Calculated properties

formula	symmetry	case	functional	calculated band gap [eV]	measured
Li2TaSbO6	R-3, #148	-	PBE+U	3.14	-
SiGe	Cm	+3% biaxial strain in the (001) plane	HSE06	0.64	Si0.5Ge0.5 (alloy, amorphous): optical gap 1.43 eV (film, hydrogenated a-Si,Ge:H, about 50 at.% Ge, magnetron sputtered, Tauc plot)